Simulation summary

Sn3Si3N8 (Pm, No. 6), neutral Xe in an interstitial position, 28-atom cell, from the pure elements / PBEsol / defect formation enthalpy ΔHf: 3.45 eV